DFT results

We ran DFT-r2SCAN on interstitial C near the polar-face SiO2/4H-SiC interfaces, model 3 (5.4 Å inside 4H-SiC at interface 2 with SiO2 (C face, (000-1)), bonds to 1 C plus 2 Si in the +2 charge state and to 4 Si in the -2 charge state) (remark: one site in one model; the defect moves or rebonds away from this site; its depth differs with its charge; the same calculation in HSE06 missed its lab check) and found that its -1/-2 trap level above the valence band edge of 4H-SiC is 2.60 eV.
We ran HSE06 ΔSCF on r2SCAN+rVV10 geometries on a surface N atom (bonded to H and 2 Si; 0.1 Å below the adsorbate-free surface's top heavy atom) beside reacted HBr (split into Br (on Si) and H (on N)) on beta-Si3N4 (10-10) (clean surface) (adsorbed at an areal density of 0.76/nm²) (remark: its lab check passed, but had no case like this; other products may be lower) and found that its N 1s BE (vs. E_vac of the adsorbate-free surface, one-point calibration to experiment) is 403.44 eV and its N 1s CLS relative to the substrate component is -0.15 eV.
When Sn substituting for Si at the coincidence interface of Si-terminated CoSi2(111) with Ru(0001) (one solute atom per 0.86 nm², matched at 7:13 surface cells, rotated by 5.2°, Ru strained by 2% and 2%) is calculated with DFT-PBEsol (remark: not checked against measurements; an idealized interface, with no sites tried inside the Ru), the solute segregation energy to the energetically preferred site from a substitutional site in bulk CoSi2 (negative if bound) is -0.54 eV.
When a (100) TiO2/ZrO2 SL (anatase) (2 and 2 cation planes in turn, stress-free, space group Pc, the ideal anatase cell's axes, single domain at 0 K and fixed strain) is calculated with DFT (LDA) (remark: the same calculation in r2SCAN+rVV10 missed its lab check; its symmetry isn't settled), the smallest principal value of the zero-frequency dielectric tensor is 21.9, the intermediate principal static relative permittivity is 25.8 and the ε_static (largest eigenvalue) is 73.6.
When Ru on Ti's site in rutile TiO2 (space group P42/mnm) (charge 0, spin 1, about D2h symmetry, nucleus: O with 2 Ti at 1.91 to 1.97 Å and 1 Ru at 2.00 Å, 2.0 Å from the atom with the most spin, mean of 4 alike) is calculated with DFT-HSE06, the principal component of A(¹⁷O) with the smallest absolute value is 2.37 MHz, the principal component of A(¹⁷O) with the second-largest magnitude is 4.01 MHz, the oxygen-17 hyperfine interaction tensor eigenvalue farthest from zero is -11.1 MHz and the core-polarization contribution to the ¹⁷O isotropic hyperfine coupling constant is 2.76 MHz.
When Ag at an interstitial site in α-alumina (charge 0, spin 1/2, about C3 symmetry, nucleus: O with 4 Al at 1.86 to 1.99 Å, 3.39 Å from the atom with the most spin, mean of 3 alike) is calculated with r2SCAN on HSE06 geometries (remark: this charge is never the stable one; in a test radical the isotropic part was over 25% off the all-electron value), the ¹⁷O isotropic hyperfine coupling constant is -8.03 MHz and the ¹⁷O anisotropic hfi parameter (A∥ − a)/2 is -0.64 MHz.
When antipolar o-Hf0.5Zr0.5O2 (Pbca) with 6.25% Lu cation substitution compensated by 1.56% vacancies on the O sublattice (in-plane cell vectors of the polar phase's (001) plane scaled by 0% biaxial strain, own orientation of lowest energy, one special quasi-random Hf15Zr15Lu2O63 cell) is calculated with HSE06 on r2SCAN+rVV10 geometries (remark: not checked against measurements), the calculated VBM–CBM gap (counting any defect levels) is 5.03 eV.
When CH2CHCHCH2(a) → CH2CHCCH2(a) + H(a) on the Rh(211) surface with a preadsorbed oxygen density of 5.6 atoms/nm² (surface cell area 1.07 nm²) is calculated with harmonic transition-state theory on optB88-vdW//rev-vdW-DF2 (remark: the same calculation in rev-vdW-DF2 missed its lab check on clean surfaces' barriers; the layer rearranges into a higher form than its reference, and a lower one may exist; the search may have missed a lower arrangement of the layer), the log₁₀ of the forward rate constant kf (s⁻¹) at 200 °C is 0.6, the log₁₀ of the forward rate constant kf (s⁻¹) at 300 °C is 2.7, the log₁₀ of the forward rate constant kf (s⁻¹) at 400 °C is 4.2 and the log10(k_rev/s⁻¹) at 300 °C, per site at unit coverages is 8.2.
We ran PW6B95-D3(BJ)//ωB97X-D3(BJ) on the gas-phase ligand exchange Rh(Me-amd)(CO)2 + Si2H6 → RhH(CO)2 + CH3NC(CH3)N(CH3)SiH2SiH3 (Me-amd: N,N'-dimethylacetamidinate) (remark: not checked against measurements; the saddle lies below the separated products) and found that its enthalpy barrier at 298 K with respect to the free reactants on the singlet potential energy surface is 36.2 kJ/mol.
When the band of the bend of OH bonded to Hf and Si (one mode per cell) at the reacting site before the step O-HfBr3* + H → O-HfBr2* + HBr (earlier: HfBr4 binds at O-H and loses Br as HBr) on α-cristobalite SiO2(101) with 4.9 single silanols per nm² (1.6 nm² cell) is calculated with rev-vdW-DF2 (remark: such values missed their lab check in r2SCAN+rVV10), the harmonic normal-mode frequency is 1129 cm⁻¹.
When a-In-Zn-O (In:Zn = 1:2) containing an O_i defect is calculated with DFT-HSE06 (remark: a learned potential made the glass; not checked against measurements; it may sooner change its charge at most sites; a lower hop is often missed), the standard deviation over sites of the lowest single-hop barrier (charge 0, the O-O bond passes to another pair of O) is 0.22 eV.
We ran r2SCAN+rVV10 on layered hexagonal GaN alloyed with Ca and Nb (8.33% and 4.17% of the cation sublattice, respectively), flat layers imposed (fully relaxed, single Ga42Ca4Nb2N48 SQS) and found that its V per cation is 23.07 Å3 and its c/a lattice parameter ratio is 1.387.
We ran HSE06-D3(BJ) on r2SCAN+rVV10 geometries on one F atom on free-standing graphene with a trivacancy (remark: barely checked against measurements) and found that its adsorption energy at the most favorable site (isolated-atom reference, positive if exothermic) is 4.90 eV, its deepest-site energy referenced to half the gas-phase F2 energy, negative if favorable is -4.14 eV and its ΔE vs a pristine-sheet adatom (deepest site) is -3.66 eV.
When H-doped rutile GeO2 (P42/mnm) with 1.04% of the O sites substituted (7.5×10²⁰ cm⁻³) (regularly spaced neutral dopants, constrained to the pristine r2SCAN cell, no SO coupling) is calculated with LAK on r2SCAN geometries (remark: the same calculation in HSE06 missed its lab check), the free-carrier optical mass for light polarised along c (rigid-band host, equal electron concentration) is 0.360 m_0 and the optical effective mass perpendicular to the c axis (undoped host, rigid bands, same electron concentration) is 0.449 m_0.
We ran DFT-HSE06 on Nb on N's site in free-standing monolayer h-BN (remark: the conduction band edge is a weakly bound state; such values missed their lab check) and found that its (2+/+) thermodynamic transition level below the conduction band edge is 6.92 eV.
We ran DFT-r2SCAN on an O vacancy with 2 N in place of 2 O beside it near the interface of amorphous HfO2 on amorphous In2O3 (1.3 Å from interface 1 on the amorphous In2O3 side) (remark: one site in one model; a nearby site is lower; a lower state of another sort isn't counted; a lower structure may be missing; the defect moves or rebonds away from this site; an unsure charge correction; not checked against measurements) and found that its ΔE_pass vs. gas-phase N2 and O2 molecules, negative if exothermic, EF at the mid-gap of a-In2O3 is 5.96 eV.
When an oxygen–hafnium divacancy in monoclinic hafnium oxide (at the O site with 3 Hf neighbors (average distance 2.08 Å), spin moment 2 μB in the +2 charge state and 1 μB in the +1 charge state) is calculated with HISS (remark: such values missed their lab check), the vertical photoluminescence energy for electron capture at charge +2 is 3.86 eV.
We ran DFT-HSE06 on a P dopant on a N site adjacent to a B dopant on a Ga site in wurtzite gallium nitride (space group P6_3mc, hexagonal) (charge +1, spin 1/2, about Cs symmetry, nucleus: Ga with 3 N at 1.92 to 1.93 Å and 1 P at 2.25 Å, 2.25 Å from the atom with the most spin, mean of 2 alike) (remark: this charge is never the stable one; the isotropic part lacks core polarization) and found that its Fermi contact term for ⁶⁹Ga is -38.2 MHz and its axial hyperfine coupling constant b of ⁶⁹Ga (with A∥ = a + 2b) is 4.20 MHz.
We ran r2SCAN+rVV10//rev-vdW-DF2 on Ir(CH2CHCH2)3(ads) → Ir(CH2CHCH2)2(CH2CCH2)(ads) + H(ads) on Ir(211) at a CH2CHCH2 precoverage of 2.2 nm⁻² (surface cell area 1.82 nm²) (remark: the same calculation in rev-vdW-DF2 missed its lab check on clean surfaces' barriers) and found that its Ea from the adsorbed reactant is 0.92 eV, its saddle-point energy with respect to the gaseous reactant is -2.41 eV and its ΔΔE_TS (covered − clean, each vs. gas phase) is 2.72 eV.
When Y-substituted wurtzite AlN (25% of all cation sites) with neighboring c-plane cation layers filled one by one (Al36Y12N48 cell at zero stress, uniform ferroelectric switching through the h-BN-like structure) is calculated with r2SCAN+rVV10, the Ps = ΔP/2 along the c axis is 120.8 μC/cm2, the average displacement of the anions with respect to the cations is 1.297 Å and the effective charge of an anion over its travel is -2.81 e.
We ran DFT-HSE06 on an O dopant on a P site adjacent to a Mg dopant on an In site in zinc-blende indium phosphide (space group F-43m, cubic) (ground-state structure at each charge state q) and found that its formation energy change ΔE_form of the defect in charge state 0 for a -1.5% hydrostatic change in cell volume is -177 meV, its formation energy change ΔE_form of the defect in charge state 0 for a +1.5% hydrostatic change in cell volume is 167 meV, its formation energy relative to the unstrained crystal at -2% biaxial strain in the (001) plane, most stable orientation, defect charge 0 is -237 meV, its formation energy relative to the unstrained crystal at +2% biaxial strain in the (001) plane, most stable orientation, defect charge 0 is 191 meV, its formation energy at -1% strain under [110] uniaxial stress relative to the unstrained crystal, charge state 0, energetically most favourable orientation is -56 meV and its formation energy at +1% strain under [110] uniaxial stress relative to the unstrained crystal, charge state 0, energetically most favourable orientation is 50 meV.
We ran LC-ωPBE-D3(BJ)/SMD//B3LYP-D4 with no outer waters on the 2-electron reduction of aqueous [TeO2(OH)4]²⁻, with uptake of 2 H⁺, to [TeO3]²⁻ and 3 H2O (remark: the same calculation in ωB97M-V/SMD missed its lab check; the method's mean absolute error on like measurements is 0.44 V) and found that its E°_red (vs. SHE) is 0.93 V.
When initially bare rutile SnO2(110), after replacing 4.7 O per nm² by S (1.29 nm² surface cell) is calculated with r2SCAN+rVV10 (remark: sensitive to the slab's thickness), the VBM of the upper half of the slab vs. vacuum is -7.09 eV and the conduction band minimum of the slab's upper half relative to vacuum is -5.24 eV.
We ran PBEsol at r2SCAN's lattice on H at an interstitial site adjacent to a Mg dopant on a Ti site in tetragonal strontium titanate (q = -1, point group Cs) (remark: the perfect host has unstable modes in r2SCAN) and found that its length of the defect's H-O bond is 0.993 Å, its H···A distance (A = nearest acceptor faced by the defect H, here O) is 1.803 Å and its mean separation of the defect's magnesium atom from 4 neighbouring oxygen atoms is 2.007 Å.